DFT results

The (100) face of Ge3 Ni2 O8 [C2/m] was studied in r2SCAN+U, where its surface energy equals 0.7 J/m².
Co3 Sn4 [C2/m] was studied in r2SCAN, for the best-conducting or the mean polarisation (remark: above a zero of ε1 at 1.68 eV that is too damped to count), where its energy of the lowest plasmon for the best-conducting or the mean polarisation equals 15.51 eV.
Within r2SCAN, the (0001) face of Mg8 N6 Zn1 [P6$_{3}$/mcm] (remark: may be polar) is found to have a surface energy of 1.6 J/m².
Within optB86b-vdW, Ta3 Te2 [I4/mmm] is found to have a volume of 22 Å³ per atom.